Within r2SCAN, Mg on Hf's site next to S on O's site in monoclinic HfO2 (space group P21/c) (charge +4, at a 3-fold site of O, C1 symmetry, atom: the defect's S, with 3 O, 1 Mg and 4 Hf as neighbours) is found to have a single-atom (Einstein) wavenumber (stiffest axis, with all other atoms held) of 676 cm-1, a single-atom (Einstein) wavenumber (middle axis, with all other atoms held) of 613 cm-1 and a single-atom (Einstein) wavenumber (softest axis, with all other atoms held) of 548 cm-1. A Ti–N defect pair (Ti_In–N_O) in bixbyite indium oxide (charge 0, C1 symmetry, atom: the defect's N, with 1 Ti, 3 In and 2 O as neighbours) was studied in r2SCAN (remark: the structure may be metastable in r2SCAN), where its single-atom (Einstein) wavenumber (stiffest axis, with all other atoms held) equals 695 cm-1, its single-atom (Einstein) wavenumber (middle axis, with all other atoms held) equals 452 cm-1 and its single-atom (Einstein) wavenumber (softest axis, with all other atoms held) equals 422 cm-1. Within PBEsol at r2SCAN's lattice, a F–Cd defect pair (F_N–Cd_Ga) in wurtzite gallium nitride (space group P63mc) (charge +1, Cs symmetry, atom: the defect's F, with 3 Ga and 1 Cd as neighbours) is found to have a single-atom (Einstein) wavenumber (stiffest axis, with all other atoms held) of 269 cm-1. Within r2SCAN, a H–S defect pair (H_i–S_C) in cubic diamond (carbon) (charge +1, C3v symmetry, atom: the defect's H, with 1 S as neighbours) is found to have a single-atom (Einstein) wavenumber (stiffest axis, with all other atoms held) of 3131 cm-1, a single-atom (Einstein) wavenumber (middle axis, with all other atoms held) of 1938 cm-1 and a single-atom (Einstein) wavenumber (softest axis, with all other atoms held) of 1913 cm-1. A Sn–N defect pair (Sn_Zn–N_O) in wurtzite zinc oxide (charge +1, Cs symmetry, atom: the defect's N, with 3 Zn and 1 Sn as neighbours) was studied in r2SCAN, where its single-atom (Einstein) wavenumber (stiffest axis, with all other atoms held) equals 688 cm-1, its single-atom (Einstein) wavenumber (middle axis, with all other atoms held) equals 543 cm-1 and its single-atom (Einstein) wavenumber (softest axis, with all other atoms held) equals 533 cm-1. Within PBEsol at r2SCAN's lattice, S on N's site next to Si on Al's site in wurtzite AlN (space group P63mc) (charge 0, C1 but nearly Cs symmetry, atom: the defect's Si, with 3 N, 2 Al and 1 S as neighbours) is found to have a single-atom (Einstein) wavenumber (stiffest axis, with all other atoms held) of 512 cm-1. A Li substitutional on Zr (Li_Zr) in m-zirconia (charge -3, C1 symmetry, atom: the defect's Li, with 4 O as neighbours) was studied in RPBE at r2SCAN's lattice, where its single-atom (Einstein) wavenumber (stiffest axis, with all other atoms held) equals 367 cm-1. Within HSE06 at r2SCAN's lattice, F on C's site next to Ti on Si's site in 4H-SiC (space group P63mc) (4H polytype, charge 0, C1 but nearly Cs symmetry, atom: the defect's F, with 1 Si and 1 Ti as neighbours) is found to have a single-atom (Einstein) wavenumber (stiffest axis, with all other atoms held) of 730 cm-1. A F–P defect pair (F_i–P_Si) in zinc-blende Si0.5Ge0.5 (an ordered alloy, charge 0, Cs symmetry, atom: the defect's F, with 1 Si as neighbours) was studied in r2SCAN, where its single-atom (Einstein) wavenumber (stiffest axis, with all other atoms held) equals 319 cm-1, its single-atom (Einstein) wavenumber (middle axis, with all other atoms held) equals 254 cm-1 and its single-atom (Einstein) wavenumber (softest axis, with all other atoms held) equals 243 cm-1. A H–Si defect pair (H_i–Si_In) in zinc-blende indium phosphide (charge 0, C3v symmetry, atom: the defect's Si, with 1 H and 3 P as neighbours) was studied in r2SCAN, where its single-atom (Einstein) wavenumber (stiffest axis, with all other atoms held) equals 365 cm-1, its single-atom (Einstein) wavenumber (middle axis, with all other atoms held) equals 364 cm-1 and its single-atom (Einstein) wavenumber (softest axis, with all other atoms held) equals 364 cm-1. Within r2SCAN, Al on Sc's site next to Zr on Sc's site in cubic Sc2O3 (space group Ia-3) (charge -1, C1 symmetry, atom: the defect's Al, with 6 O as neighbours) is found to have a single-atom (Einstein) wavenumber (stiffest axis, with all other atoms held) of 439 cm-1, a single-atom (Einstein) wavenumber (middle axis, with all other atoms held) of 368 cm-1, a single-atom (Einstein) wavenumber (softest axis, with all other atoms held) of 330 cm-1 and a single-atom (Einstein) wavenumber (stiffest axis, with all other atoms held, 80-site cell, one k-point) of 435 cm-1. Within r2SCAN, N on O's site next to N on O's site in hexagonal La2O3 (space group P-3m1) (charge +3, at a 4-fold site of O, C2h symmetry, atom: the other of the defect's two N, with 1 N and 4 La as neighbours) is found to have a single-atom (Einstein) wavenumber (stiffest axis, with all other atoms held) of 1337 cm-1, a single-atom (Einstein) wavenumber (middle axis, with all other atoms held) of 391 cm-1 and a single-atom (Einstein) wavenumber (softest axis, with all other atoms held) of 206 cm-1.